We ran RPBE on A15 Zr₃Au (remark: doubtful: it includes the strain energy of another functional's geometry) and found that its ΔH_f is -0.32 eV per atom.

We ran SevenNet-0 (machine-learned potential) on InCu3O2 (R-3m) (remark: doubtful: it relaxed to a cell whose proportions differ from the given one's by over 8%) and found that its ΔH_f is -0.53 eV per atom.

When TaNbWP3 (Amm2) is calculated with PBEsol, the ΔH_f is -0.88 eV per atom.

We ran PBEsol on AlBN₂ (Cm, no. 8) and found that its ΔH_f is -1.10 eV per atom.

When rock-salt TiN (Fm-3m) is calculated with r2SCAN, the ΔH_f is -1.95 eV per atom. Experimentally, it has a formation enthalpy of -334 kJ/mol.

When TaW (Pm-3m) is calculated with PBE, the ΔH_f is -0.09 eV per atom.

We ran rev-vdW-DF2 on an ultrathin sheet of BiSb₃S₃Te₃ (Cm, no. 8) (1-layer-thick film) and found that its ΔH_f is -0.22 eV per atom.

When AlB₃As₄ (P-43m, no. 215) is calculated with PBEsol+D3 (remark: doubtful: it includes the strain energy of another functional's geometry), the ΔH_f is 0.08 eV per atom.